We ran DFT (r2SCAN) on Cr2V3O9 (Cc) and found that its magnetization M is 0.64 μ_B/atom.
We ran DFT (PBEsol) on CuCo2O3 (P3m1) (at 16 GPa) (remark: doubtful) and found that its magnetization M is 0.86 μ_B/atom.